Computed values

Formula & Space group & Case & Theory & Result \\
\hline
TaV2N3 & R32 & on the lattice of TaW2N3 & r2SCAN & density of states within about 0.2 eV of the Fermi level 0.074 states/eV per atom \\
tetragonal AuCa$_2$Pd & P4/mmm & - & r2SCAN & density of states within about 0.2 eV of the Fermi level 0.439 states/eV per atom; mean Fermi velocity 6.890 10⁵ m/s; Drude plasma energy (mean over directions) 5.570 eV; Drude plasma energy (in the basal plane) 5.499 eV; Drude plasma energy (along c) 5.709 eV; resistivity times mean free path, ρλ (mean over directions) 14.10 10⁻¹⁶ Ω m² \\
hexagonal C$_2$InSbV$_4$ & P$\bar{6}$m2 & - & LDA & density of states within about 0.2 eV of the Fermi level 0.743 states/eV per atom \\
PbCd4SeTe4 & I4/mmm & on the lattice of PbSn4SeTe4 & LDA & density of states within about 0.2 eV of the Fermi level 0.448 states/eV per atom \\